According to PET-OMat-S (machine-learned potential), a sheet of NbWS2Se2 (+1% uniaxial strain along a shortest lattice vector, other dimensions held) has a total energy per atom referenced to zero strain of 1.119 meV/atom and a σ2D (uniaxial, tensile positive) of 1.038 N/m.

According to DFT (PBEsol), NbZrHf2O8 (P-4m2, no. 115) ((001) in-plane biaxial strain of -1.2%) (remark: doubtful: the average over energy may be far from the value at the Fermi level itself, and can even change the other way) has a N(E) within ~0.4 eV of EF of 0.267 states/eV per atom.

According to r2SCAN meta-GGA, In2Cu3Ni3 (R3m, no. 160) (pressure: 3 GPa) has a lattice parameter a of 4.180 Å, a c-axis length of 20.56 Å, a density of 9.550 g/cc and an average nearest-neighbor distance of 2.542 Å.

At the DFT (PBEsol) level, NiPdGeSi (Pmn2_1, no. 31) ((001) in-plane biaxial strain of +1.6%) shows a N(E) within ~0.2 eV of EF of 0.259 states/eV per atom, a total energy per atom referenced to zero strain of 5.063 meV/atom and a half-trace of the in-plane stress tensor (compression negative) of 3.647 GPa.

At the DFT (PBE) level, HgSO4 (Pmn2_1, no. 31) (at the lattice parameters of CdSO4) shows a conduction-band effective mass of 0.36 mₑ.

According to DFT (PBEsol), SnNb2Pb3O9 (Cm, no. 8) has a calculated bandgap energy of 1.16 eV.

At the DFT (PBEsol) level, RuZrPbSrO6 (Pmmm, no. 47) shows a volume per atom of 13.0 Å³ per atom.

According to r2SCAN meta-GGA, CoCu (P-6m2) has a volume per atom of 11.3 Å³ per atom.